First-principles data

* C8H12S4 in P-1, at 1.5 GPa: LDA (remark: doubtful) CBM effective mass 1.95 m_e
* Ba2O9SrTi3 in Amm2, orthorhombic, under biaxial strain of -1.5% in the (010) plane: PBEsol CBM effective mass 0.62 m_e